Simulation summary

At the PBEsol at r2SCAN's lattice level, the vacancy-P pair (Vac_{N}–P_{N}) in wurtzite GaN (P6_3mc) (defect charge +3, Cs point symmetry) shows an interatomic distance d_P–Ga from the defect P, averaged over 4 adjacent Ga atoms of 2.220 angstrom.